Calculated properties

When D03 Fe3Ga is calculated with PBEsol, the DOS within ~0.2 eV of E_F is 0.820 states/eV per atom, the average electron speed at the Fermi level is 2.551 10⁵ m/s, the degree of spin polarisation around E_F is -38.95 % and the maximum atom-resolved spin moment is 2.412 μ_B. As measured, Fe3Ga (Fm-3m) has an ordered moment of 2.18 μB (for Fe, 298 K, site D).